DFT results

[binary-encounter-Bethe (BEB) theory on Hartree-Fock orbitals with an ωB97M-V threshold] gaseous Mg(vinyl)Cl, name: chloro(vinyl)magnesium (remark: not checked against measurements): total electron-impact ionization cross section at 70 eV = 10.8 Å², total electron-impact ionization cross section at 100 eV = 10.2 Å², total electron-impact ionization cross section at 200 eV = 7.78 Å², total electron-impact ionization cross section at 500 eV = 4.42 Å², total electron-impact ionization cross section at 1000 eV = 2.64 Å²
[binary-encounter-Bethe (BEB) theory on Hartree-Fock orbitals with an ωB97M-V threshold] gaseous GeMe3(NH2), name: aminotrimethylgermane (remark: not checked against measurements): total electron-impact ionization cross section at 70 eV = 14.8 Å², total electron-impact ionization cross section at 100 eV = 14.3 Å², total electron-impact ionization cross section at 200 eV = 11.2 Å², total electron-impact ionization cross section at 500 eV = 6.47 Å², total electron-impact ionization cross section at 1000 eV = 3.90 Å²